forsterite (Mg2SiO4) (Pnma), neutral O vacancy | r2SCANh | change in net magnetic moment per vacancy 0.00 μB
Sc2SiS (Cmcm), neutral S vacancy | r²SCAN | change in net magnetic moment per vacancy 0.00 μB
X2-O5Sc2Si (C2/c, monoclinic), neutral Sc monovacancy | r²SCAN | change in net magnetic moment per vacancy 1 μB
Cd2Zn2TeSe3 (C2), neutral Cd vacancy | r2SCAN+rVV10 | change in net magnetic moment per vacancy 0.00 μB
wulfenite (MoO4Pb) (I41/a, tetragonal), neutral O monovacancy | HSE06 | change in net magnetic moment per vacancy 0.00 μB
Bi3InS6 (R3m), neutral S vacancy | HSE06+D3 | change in net magnetic moment per vacancy 0.00 μB
O8Si2V3 (Cmce, orthorhombic), neutral O monovacancy | r²SCAN | change in net magnetic moment per vacancy 0.00 μB
In5Se7Tl (P21/m, monoclinic), neutral In monovacancy | r2SCAN+rVV10 | change in net magnetic moment per vacancy 0.00 μB
HgCd4Ga2Se8 (P2), neutral Ga vacancy | r2SCAN+rVV10 | change in net magnetic moment per vacancy 1 μB
In6PdSr (P4/mmm, tetragonal), neutral In monovacancy | r²SCAN | change in net magnetic moment per vacancy 0.00 μB
Tl6PbI8 (R-3), neutral I vacancy | r2SCAN+rVV10 | change in net magnetic moment per vacancy 1 μB
Heusler Au2InZr, neutral Zr monovacancy | PBEsol | change in net magnetic moment per vacancy 0.00 μB
Au4Ga3Sb3 (P3m1, trigonal), neutral Ga monovacancy | r²SCAN | change in net magnetic moment per vacancy 0.00 μB
CaGeI4 (C2/m, monoclinic), neutral Ge monovacancy | r2SCAN+rVV10 | change in net magnetic moment per vacancy 1.97 μB
NiSnTh (F-43m, cubic), neutral Ni monovacancy | r2SCANh | change in net magnetic moment per vacancy 0.00 μB
CaN2Th (R-3m, rhombohedral), neutral N monovacancy | r²SCAN | change in net magnetic moment per vacancy 0.00 μB
In2O5Ti (Pnma, orthorhombic), neutral O monovacancy | r²SCAN (remark: unsure) | change in net magnetic moment per vacancy 0.00 μB
BaIn2P2 (P63/mmc, hexagonal), neutral In monovacancy | r²SCAN | change in net magnetic moment per vacancy 0.00 μB
LiAgGa2Te4 (I-4), neutral Ag vacancy | r2SCAN+rVV10 | change in net magnetic moment per vacancy 0.00 μB
LiCoMnO4 (Imma), neutral O vacancy | r²SCAN | change in net magnetic moment per vacancy 0.00 μB
Hf5N3Sn2 (R-3m, rhombohedral), neutral N monovacancy | r²SCAN | change in net magnetic moment per vacancy 0.00 μB
SbSe2 (C2/m, monoclinic), neutral Sb monovacancy | r2SCAN+rVV10 | change in net magnetic moment per vacancy 0.00 μB
Ag3ScCl6 (R-3), neutral Sc vacancy | r²SCAN | change in net magnetic moment per vacancy 3 μB
GeO4Sn (I41md, tetragonal), neutral O monovacancy | r²SCAN | change in net magnetic moment per vacancy 0.00 μB